DFT results

Formula; Space group; System; Method; r2SCAN+rVV10 n-type SBH with GaN(10−10) using band edges from HSE06 [eV]; Hole Schottky barrier in contact with GaN(10−10) from r2SCAN+rVV10 using HSE06 band edges [eV]
Nb3N2; R-3c, no. 167; partner: GaN(10-10); r²SCAN+rVV10 with HSE06's edges; 1.60; 1.65
β-MoB; Cmcm, no. 63; partner: GaN(10-10), face: (0 2 1); r²SCAN+rVV10 with HSE06's edges; 1.04; 2.21